| crystal | case | method | remark | ¹⁷⁷Hf Fermi contact hyperfine interaction [MHz] | dipolar ¹⁷⁷Hf hyperfine coupling constant T (A∥ = a_iso + 2T) [MHz] |
|---|---|---|---|---|---|
| ferroelectric orthorhombic HfO2 | Sr incorporated on the Hf sublattice complexed with N incorporated on the O sublattice, charge 0, spin 1/2, on the O site with 3 Hf at a mean 2.10 Å, about C1 symmetry, nucleus: Hf with 7 O at 1.99 to 2.66 Å and 1 N at 2.17 Å, 2.17 Å from the atom with the most spin | r2SCAN on HSE06 geometries | the electron may be partly the host's own; the isotropic part lacks core polarization | -17.8 | 0.93 |